According to r2SCAN+rVV10//rev-vdW-DF2, the HCO adsorbate on Rh(111) precovered with ethylcyclopentadienyl at an areal density of 1.9 nm⁻² (lateral cell area: 1.57 nm²) (remark: the same calculation in rev-vdW-DF2 missed its lab check on clean surfaces; the slab's lower magnetic state isn't used) has an energy of formation from CH₄(g), H₂O(g) and H₂(g) of 1.21 eV.
At the RPBE//rev-vdW-DF2 level, cyclo-CH₂CH₂CH₂CH₂CH₂CH/RuAl(110) (Al/Ru termination) (remark: the same calculation in rev-vdW-DF2 missed its lab check) shows an energy of formation from CH₄(g) and H₂(g) of 6.00 eV.
According to HISS, interstitial hydrogen near the interface between amorphous HfO₂ and the underlying amorphous In₂O₃ (2.1 Å into a-HfO₂ from interface 1, q = +1: 1 O neighbors, q = -1: 2 Hf + 1 In neighbors, E_F = E_VBM(a-In₂O₃), H₂ molecule reference) (remark: one site in one model; not checked against measurements) has a ΔE_f, charge state +1 of -4.09 eV.
According to r2SCAN+rVV10//rev-vdW-DF2, SiH₃SiH₂SiH₂* on Si-terminated TaSi₂(10-12) precovered with 11.8 Si*/nm² (lateral cell area: 1.53 nm²) (remark: the same calculation in rev-vdW-DF2 missed its lab check on clean surfaces) has an energy of formation from SiH₄(g) and H₂(g) of -1.17 eV.
According to rev-vdW-DF2, SiH₂CH₃* on Co/Si-terminated CoSi(100) bearing 0.6 pre-adsorbed 1,4-diisopropyl-1,4-diazabutadiene (iPr-dad) molecules per nm² (1.56 nm² cell, iPr-dad: 1,4-diisopropyl-1,4-diazabutadiene) (remark: this method missed its lab check on clean surfaces) has an energy of formation from CH₄(g), SiH₄(g) and H₂(g) of -1.18 eV.
At the optB88-vdW//rev-vdW-DF2 level, Ir(cyclo[C(CH2CH2)CHCHCHCH])(cod) adsorbed on Ir(100) (cod: 1,5-cyclooctadiene) (remark: the same calculation in rev-vdW-DF2 missed its lab check; an adsorbate's ring lies on the surface, and has nearly left its metal) shows a reaction energy of formation from solid iridium, gaseous CH₄ and gaseous H₂ of 10.97 eV.
At the HISS level, interstitial hydrogen near the interface between amorphous Al₂O₃ and the underlying amorphous In₃GaZn₂O₈ (6.8 Å from interface 2 in a-In₃GaZn₂O₈, bonded to 1 O for q = +1 and to 1 In + 1 Zn for q = -1, E_F at the VBM of a-In₃GaZn₂O₈, relative to H₂ molecules) (remark: one site in one model; its depth differs with its charge; not checked against measurements) shows a ΔE_f, charge state -1 of 4.05 eV.
According to HSE06 hybrid DFT, V_O in amorphous In-Hf-Zn-O (In:Hf:Zn = 3:1:2 at. ratio) (mean over sites, E_F = E_CBM, vs. ½O₂) (remark: a learned potential made the glass; not checked against measurements; some of its traps are shallow in r2SCAN, and may ionise in a larger cell; at some sites another trap is over 1 eV lower) has a ΔE_f (charge 0) of 3.73 eV.
According to optB88-vdW//rev-vdW-DF2, atomic O adsorbed on Ru(10-15) precovered with 0.6 cymene per nm² (1.69 nm² cell, cymene: p-cymene) (remark: the same calculation in rev-vdW-DF2 missed its lab check on clean surfaces; the search may have missed a lower arrangement of the layer) has an energy of formation from H₂O(g) and H₂(g) of -0.88 eV.
According to rev-vdW-DF2, Mo(NH₃)I₃ bound to the (001) face of β-Mo₂N terminated by both molybdenum and nitrogen (remark: this method missed its lab check; close to its periodic image, so may depend on the cell's size; some starts fell apart, so it may be short-lived) has a formation energy (reference phases: Mo(s), HI(g), NH₃(g), H₂(g)) of -5.82 eV.
At the RPBE//rev-vdW-DF2 level, SiH₃ adsorbed on Si-terminated CoSi₂(111) precovered with 0.7 iPr-dad per nm² (1.49 nm² cell, iPr-dad: 1,4-diisopropyl-1,4-diazabutadiene) (remark: the same calculation in rev-vdW-DF2 missed its lab check on clean surfaces) shows an energy of formation from SiH₄(g) and H₂(g) of -0.49 eV.
According to HSE06 (relaxed in HSE06), F at an interstitial site in low-density amorphous InGaZnO₄, ρ = 5.24 g cm⁻³ (site where it relaxes to a fluoride ion in charge state -1, F coordinated to two Zn atoms at 1.96 and 2.01 Å, E_F at the CBM, relative to ½F₂) (remark: a learned potential made the glass; not checked against measurements; one site in one model) has a ΔE_f (charge -1) of -3.60 eV.
According to HISS, F_i defect in amorphous In-Ga-Zn oxide, cation ratio In:Ga:Zn = 1:4:1 (site where it relaxes to a fluoride ion in the -1 charge state, F coordinated to Ga (1.83 Å) and Zn (2.46 Å), Fermi level at the CBM, relative to ½F₂) (remark: a learned potential made the glass; not checked against measurements; one site in one model) has a ΔE_f (charge -1) of -4.68 eV.
At the r2SCAN+rVV10//rev-vdW-DF2 level, COH adsorbed on Al-terminated D023-ZrAl3(110) (remark: the same calculation in rev-vdW-DF2 missed its lab check) shows an energy of formation from CH₄(g), H₂O(g) and H₂(g) of 2.59 eV.
At the r2SCAN+rVV10//rev-vdW-DF2 level, CH₂CCH adsorbed on the Al-terminated Ni₂Al₃(10-11) surface (remark: the same calculation in rev-vdW-DF2 missed its lab check) shows an energy of formation from CH₄(g) and H₂(g) of 2.79 eV.
At the RPBE//rev-vdW-DF2 level, COOH on C₆H₆-precovered Mo(110) (1.7 C₆H₆/nm²) (lateral cell area: 1.75 nm²) (remark: the same calculation in rev-vdW-DF2 missed its lab check on clean surfaces) shows an energy of formation from H₂O(g), CH₄(g) and H₂(g) of 1.58 eV.
At the rev-vdW-DF2 level, SiH3SiH2 adsorbed on Ni-terminated δ-Ni2Si(100) (axes b < a < c) precovered with 2.9 PF3 per nm² (1.05 nm² cell) (remark: this method missed its lab check on clean surfaces; the layer rearranges into a higher form than its reference, and a lower one may exist) shows an energy of formation from SiH₄(g) and H₂(g) of -2.47 eV.
At the HISS level, interstitial H near the Al₂O₃/Ge(001) interface (2.2 Å into the Ge from interface 2, the lower (001) face of Ge against Al2O3, bonded to 1 O at charge +1, bonded to 1 Ge at charge -1, Fermi level at the VBM of Ge, against H2 molecules) (remark: one site in one model; its depth differs with its charge; not checked against measurements) shows a ΔE_f, charge state +1 of -0.68 eV.
At the r2SCAN+rVV10//rev-vdW-DF2 level, the CH₂CHC/Pt(111) adsorption system (remark: the same calculation in rev-vdW-DF2 missed its lab check) shows an energy of formation from CH₄(g) and H₂(g) of 2.64 eV.
According to r2SCAN+rVV10//rev-vdW-DF2, H atom on the mixed Al/Ir-terminated IrAl(110) surface carrying 15.6 extra Al per nm² (lateral cell area: 1.02 nm²) (remark: the same calculation in rev-vdW-DF2 missed its lab check on clean surfaces) has a H₂(g)-referenced formation energy of -0.28 eV and a weakening of adsorption relative to the clean surface (positive if weaker) of 0.45 eV.
According to optB88-vdW//rev-vdW-DF2, AlH2Cp adsorbed on Al/Cu-terminated η2-CuAl(001) (axes b < c < a) (remark: the same calculation in rev-vdW-DF2 missed its lab check) has a formation energy (against AlH2Cp(g)) of -2.19 eV and a reaction energy of formation from solid aluminum, gaseous CH₄ and gaseous H₂ of 4.21 eV.
At the optB88-vdW//rev-vdW-DF2 level, Si-terminated Mo₃Si(110) with 14.8 Si per nm² preadsorbed plus adsorbed atomic Mo (lateral cell area: 1.35 nm²) (remark: the same calculation in rev-vdW-DF2 missed its lab check on clean surfaces; the layer has a lower arrangement that the search missed) shows a formation energy relative to Mo(s) of 0.65 eV and a weakening of adsorption relative to the clean surface (positive if weaker) of -0.54 eV.
At the HSE06 hybrid DFT level, H_i defect in amorphous In-Mg-Zn oxide, cation ratio In:Mg:Zn = 3:1:2 (mean over sites, E_F = E_CBM, vs. ½H₂) (remark: a learned potential made the glass; not checked against measurements; some of its traps are shallow in r2SCAN, and may ionise in a larger cell) shows a ΔE_f (charge -1) of 0.59 eV.
At the DD-PBE0 level, O interstitial in amorphous In-Ga-O (In:Ga = 1:2) (site hosting a peroxide anion at net defect charge 0, cation–O distances 1.93 Å (Ga) and 2.58 Å (In) for one atom, 2.09 and 2.22 Å (both In) for the other, electron chemical potential at the CBM, ½O₂ reference state) (remark: a learned potential made the glass; not checked against measurements, and a related check on crystals missed; a single hole may be bound too weakly; one site in one model) shows a ΔE_f (charge -1) of -0.19 eV.
At the optB88-vdW//rev-vdW-DF2 level, atomic C adsorbed on Si-terminated NbSi2(10-12) precovered with 13.7 Si per nm² (1.53 nm² cell) (remark: the same calculation in rev-vdW-DF2 missed its lab check on clean surfaces; the layer has a lower arrangement that the search missed) shows an energy of formation from CH₄(g) and H₂(g) of 1.58 eV and a weakening of adsorption relative to the clean surface (positive if weaker) of -0.15 eV.
According to r2SCAN+rVV10//rev-vdW-DF2, CH₃CNCH(CH₂)CH₂ adsorbed on the Al-terminated NiAl(100) surface (remark: the same calculation in rev-vdW-DF2 missed its lab check) has an energy of formation from CH₄(g), NH₃(g) and H₂(g) of 3.56 eV.
At the HSE06 hybrid DFT level, substitutional Si on the C site near the interface of SiO₂ on the polar faces of 4H-SiC, model 3 (3.8 Å into the 4H-SiC from interface 1, the Si face, (0001), of 4H-SiC against SiO2, at a site bonded to 4 Si, Fermi level at the VBM of 4H-SiC, against Si and graphite) (remark: one site in one model; not checked against measurements) shows a ΔE_f, charge state +2 of 3.89 eV, a ΔE_f, charge state +1 of 3.55 eV and a ΔE_f, charge state 0 of 3.83 eV.
At the HSE06 hybrid DFT level, an O-vacancy defect near the Hf₀.₅Zr₀.₅O₂(100) (orthorhombic)/Al₂O₃ (amorphous) interface (3.9 Å into the amorphous Al2O3 from interface 2, at a site bonded to 3 Al, Fermi level at the VBM of orthorhombic Hf0.5Zr0.5O2, against O2 molecules) (remark: one site in one model; not checked against measurements) shows a ΔE_f, charge state +1 of 2.96 eV.
According to RPBE//rev-vdW-DF2, Al(C₂H₅)₃Cl on the θ-CuAl₂(101) surface terminated by Al and Cu (remark: the same calculation in rev-vdW-DF2 missed its lab check) has a formation energy (reference phases: Al(s), CH₄(g), HCl(g), H₂(g)) of 3.96 eV.
At the r2SCAN+rVV10//rev-vdW-DF2 level, atomic H adsorbed on Ru/Si-terminated CsCl-type RuSi(110) precovered with 5.1 I per nm² (0.97 nm² cell) (remark: the same calculation in rev-vdW-DF2 missed its lab check on clean surfaces; the layer rearranges into a higher form than its reference, and a lower one may exist) shows a H₂(g)-referenced formation energy of 0.12 eV and a weakening of adsorption relative to the clean surface (positive if weaker) of 0.40 eV.
According to r2SCAN meta-GGA, interstitial H near the interface of Al2O3 on As-terminated GaAs(001) (3.5 Å into the amorphous Al2O3 from interface 2, the lower As-terminated (001) face of GaAs against Al2O3, bonded to 1 O at charge +1, bonded to 1 Al at charge -1, Fermi level at the VBM of GaAs, against H2 molecules) (remark: one site in one model; not checked against measurements) has a ΔE_f, charge state +1 of 1.05 eV.
According to HISS, interstitial hydrogen near the interface of SiO₂ with Si₀.₇₅Ge₀.₂₅(110) pseudomorphically strained to Si (0.2 Å into the Si0.75Ge0.25 from interface 1, bonded to 1 Si at charge +1, bonded to 1 Si at charge -1, Fermi level at the VBM of Si0.75Ge0.25, against H2 molecules) (remark: one site in one model; its rebonding leaves an atom further out short of a bond; its depth differs with its charge; not checked against measurements) has a ΔE_f, charge state -1 of 2.05 eV.